Relaxed structures from a DFT study of the reaction SiH3CH3* → SiH2CH3* + H* on Si-terminated PtSi(011) (axes b < a < c) precovered with 7.6 F per nm²

They can include metastable forms and reference structures, such as a clean host or a free molecule. Learned potentials proposed many of the starting structures, and made any amorphous part.

A slab (F12Pt48Si48), relaxed in rev-vdW-DF2 with the first 48 atoms held:
108
Lattice="13.2958 0 0 -5.9615 11.8844 0 0 0 25" pbc="T T F"
Si 6.135 1.099 6
Si 12.101 1.52 6
Si 1.321 4.07 6
Si 7.286 4.491 6
Si -3.494 7.041 6
Si 2.472 7.462 6
Si 4.988 10.012 6
Si -2.342 10.433 6
Pt 3.877 0.831 6.859
Pt 8.06 2.352 6.859
Pt -0.938 3.802 6.859
Pt 3.245 5.323 6.859
Pt 7.544 6.773 6.859
Pt -1.569 8.294 6.859
Pt 2.729 9.744 6.859
Pt 6.912 11.265 6.859
Pt 10.164 0.376 7.21
Pt 1.167 1.826 7.21
Pt 5.35 3.347 7.21
Pt 9.648 4.797 7.21
Pt 0.535 6.318 7.21
Pt 4.834 7.768 7.21
Pt -4.279 9.289 7.21
Pt 0.019 10.739 7.21
Si 7.906 0.108 8.069
Si 10.422 2.658 8.069
Si 3.091 3.079 8.069
Si 5.607 5.629 8.069
Si -1.723 6.051 8.069
Si 0.793 8.601 8.069
Si 6.758 9.022 8.069
Si -4.021 11.572 8.069
Si 4.608 0.151 9.099
Si 7.124 2.701 9.099
Si -0.206 3.122 9.099
Si 2.31 5.672 9.099
Si 8.275 6.093 9.099
Si -2.505 8.643 9.099
Si 3.461 9.065 9.099
Si 5.977 11.615 9.099
Pt 0.567 0.984 9.958
Pt 4.866 2.433 9.958
Pt 9.049 3.955 9.958
Pt 0.051 5.405 9.958
Pt 4.234 6.926 9.958
Pt 8.533 8.376 9.958
Pt -0.58 9.897 9.958
Pt 3.719 11.347 9.958
Pt 6.912 0.447 10.216
Pt 11.151 1.944 10.232
Pt 2.159 3.402 10.227
Pt 1.528 7.889 10.202
Pt 5.805 9.36 10.239
Pt -3.258 10.87 10.218
Pt 6.356 4.901 10.349
Pt -2.698 6.423 10.262
Si 8.875 1.628 11.019
Si -1.969 4.263 11.023
Si 7.809 10.545 11.03
Si 3.027 1.242 11.115
Si 4.095 4.695 11.1
Si -0.746 7.707 11.121
Si 1.604 10.191 11.066
Si 6.425 7.213 11.153
Si -0.543 1.123 12.21
Si 7.941 4.08 12.238
Si 0.636 4.518 12.214
Si 4.349 10.436 12.214
Si 9.117 7.514 12.292
Pt 1.456 2.287 12.84
Pt 10.434 0.879 12.937
Pt 9.949 5.256 12.998
Pt 0.856 6.8 12.961
Pt 5.163 8.289 12.99
Pt 2.463 9.175 13.027
Pt 7.78 1.807 13.146
Pt -1.313 3.311 13.081
Pt 5.582 3.672 13.109
Pt 2.874 4.805 13.07
Pt -4.003 9.781 13.131
Pt 6.65 10.741 13.073
Pt 7.217 6.295 13.219
Pt -1.904 7.771 13.236
Pt 0.373 11.175 13.245
Pt 3.499 0.349 13.335
Si 3.333 6.998 13.806
Si 1.18 0.128 14.017
Si 9.742 3.004 14.041
Si -1.08 5.621 14.002
Si 2.654 11.482 13.996
Si 5.611 1.399 14.119
Si 3.468 2.752 14.108
Si 7.294 8.571 14.111
Si 0.324 8.839 14.118
Si -1.817 10.083 14.118
Si 6.328 4.96 14.982
F 3.174 7.022 15.409
F 0.908 0.318 15.581
F 9.724 3.031 15.636
F -0.82 5.436 15.57
F 2.913 11.302 15.563
F 5.687 1.398 15.728
F 3.309 2.855 15.699
F 7.466 8.557 15.704
F 0.467 8.68 15.705
F -1.905 10.084 15.728
F 7.309 4.129 15.927
F 5.189 5.444 15.979
